Computed values

HgCd2ZnLa4Si4 [C2], at 3 gigapascals
functional: r²SCAN
maximum distance from Si to its first-shell neighbors: 2.558 Å
volumetric strain: -3.588 %